Calculated properties

vdW-DF3-opt2 run on Ta2HfVN4 [P4mm] finished: density of states within about 0.2 eV of the Fermi level = 0.507 states/eV per atom